{"formula": "a-HfO2 slab with 6.7 surface OH per nm²", "case": "reaction O-H* + Hf(NMe2)4 → O-Hf(NMe2)3* + HNMe2 (Hf(NMe2)4 = tetrakis(dimethylamido)hafnium) at a full inhibitor layer of octylphosphonic acid (bound by OctPO3H2 + OH* → PC8H17O3* + H* + H2O; 5.0 per nm²), 1.19 nm² surface unit cell", "xc": "rev-vdW-DF2//r²SCAN+rVV10", "remark": "not checked against measurements; from a constrained structure, not a true saddle; one patch of a glass that a learned potential made; the reference layer relaxed to a lower form", "transition-state energy referenced to the reactants at infinite separation [eV]": 15.78, "ΔE‡ (from the adsorbed state) [eV]": 16.30, "change in transition-state energy due to the inhibitor (inhibited − uninhibited, most favorable site on each) [eV]": 17.45}